| Formula | Space group | Functional | Result |
|---|---|---|---|
| Mg3Pd5 | Cmmm, #65 | r²SCAN | Mg–Pd nearest-neighbor distance 2.63 Å; shortest Pd–Pd distance 2.73 Å |
| AuInO2 | P63/mmc | r²SCAN | Au–O nearest-neighbor distance 2.05 Å; In–O nearest-neighbor distance 2.18 Å |
| LaPtCuAl2 | P4/nmm, #129 | r²SCAN | Cu–Al nearest-neighbor distance 2.49 Å; Pt–Al nearest-neighbor distance 2.51 Å; La–Cu nearest-neighbor distance 3.28 Å |
| C22H24CdCl2N8O2S2 | P-1, #2 | r2SCAN+rVV10 | O–H nearest-neighbor distance 0.98 Å; C–H nearest-neighbor distance 1.08 Å; C–N nearest-neighbor distance 1.30 Å; shortest C–C distance 1.39 Å; C–S nearest-neighbor distance 1.72 Å; H–Cl nearest-neighbor distance 2.17 Å |
| Mn2Pt4Zn3 | C2/m | r²SCAN | shortest Zn–Zn distance 2.54 Å; Pt–Zn nearest-neighbor distance 2.63 Å; Mn–Pt nearest-neighbor distance 2.66 Å |
| Rh8PdPt2 | C2/m, #12 | r²SCAN | shortest Rh–Rh distance 2.64 Å; Rh–Pt nearest-neighbor distance 2.69 Å; Rh–Pd nearest-neighbor distance 2.70 Å |
| TiTaNbMo | Imm2, #44 | r²SCAN | Nb–Mo nearest-neighbor distance 2.67 Å; Ti–Mo nearest-neighbor distance 2.71 Å; Ta–Mo nearest-neighbor distance 2.82 Å |
| BaCu2P2Se6 | P-1, #2 | r2SCAN+rVV10 | P–Se nearest-neighbor distance 2.16 Å; Cu–Se nearest-neighbor distance 2.34 Å; Ba–Se nearest-neighbor distance 3.28 Å |